DFT results

[DFT-PBEsol] Ir5CoAl4 (P4/mmm): lattice parameter a = 2.973 Å, unit-cell edge length c = 14.93 Å, calculated density = 14.19 g/cc, ⟨d_NN⟩ = 2.563 Å, minimum nearest-neighbour distance = 2.546 Å
[GAM] SnIn₂Au₂Pd₃(112̄0) slab (R3m), film thickness 6.6 Å (remark: doubtful: it includes the strain energy of another functional's geometry): surface energy σ = 0.60 J/m2
[DFT-HSE06] CuAcTeO₆(112̄0) slab (P312), film thickness 5.2 Å: ionization potential (IP) = 7.66 eV
[MS0] Rh4Ni (Immm), (001) surface, 13.2 Å film: electronic DOS in a window of about ±0.2 eV centered on the Fermi energy = 1.551 states/eV per atom
[r²SCAN+D3(BJ)-ATM] Rh₂Sb(100) slab (Pnma), film thickness 11.4 Å: electronic DOS in a window of about ±0.4 eV centered on the Fermi energy = 0.782 states/eV per atom
[DFT-r2SCAN] ordered Mg₀.₅Cd₀.₂₅Hg₀.₂₅Se (I4̄2m), Te_Se, substituted fraction x = 1/16: lattice parameter a = 6.105 Å, unit-cell edge length c = 12.05 Å, ⟨d⟩ from the doped site to its 4 NNs = 2.771 Å, per-atom volume change ΔV/V_0 = 1.417 %
[DFT-r2SCAN] ordered AgCNTe₀.₇₅S₀.₂₅ (Pm): average S nearest-neighbor distance = 1.650 Å, average Te nearest-neighbor distance = 2.033 Å
[DFT-HSE06] Zn₅MgSe₄Te₂ (P31m): calculated largest gap near E_F = 2.286 eV, calculated energy separation between the highest filled and lowest empty states = 2.286 eV
[mTASK] In₂La₆N, slab model of the (111) surface, ≈12-Å-thick layer with the outermost In substituted by Ga, indices in the ordered crystal's lattice basis: electronic DOS in a window of about ±0.2 eV centered on the Fermi energy = 0.778 states/eV per atom
[MACE-MPA-0 (machine-learned potential)] Co2NiSi3 (P-3m1), (11-20) surface, 7.8 Å film: surface energy σ = 0.95 J/m2
[HSEsol] Pb₂CsCl₅(100) slab (Immm), film thickness 8.7 Å: electron affinity χ = 2.79 eV
[DFT-PBEsol] HfRuPtSi2 (I-4m2): wavenumber of the lowest-lying optical phonon at the Brillouin zone centre (negative if imaginary) = 83.77 cm^-1
[DFT-HSE06] W₃TaSe₆Te₂ (P6̄m2): electronic DOS in a window of about ±0.4 eV centered on the Fermi energy = 0.175 states/eV per atom
[DFT-HSE06] SnInCuSe₄ (Imma): V/N = 24.2 A^3/atom
[DFT-PBEsol] ordered CdS₀.₄Se₀.₄Te₀.₂ (P1), V_Cd⁰ (next to 3 S and 1 Se), calculated in a cell of 30 atoms: calculated largest gap near E_F = 0.745 eV, calculated energy separation between the highest filled and lowest empty states = 0.000 eV
[MS1] Ni₂Nb(001) slab (I4/mmm), film thickness 3.9 Å: electronic DOS in a window of about ±0.2 eV centered on the Fermi energy = 1.314 states/eV per atom